{"compound": "Sr4Pd8Bi3Sb (strontium palladium bismuth antimonide)", "space_group": "Fmm2, #42", "method": "DFT-HSE06", "remark": "doubtful: it includes the strain energy of another functional's geometry", "mixing energy relative to SrPd2Bi and SrPd2Sb in the Pmmn structure [meV per atom]": -1.230}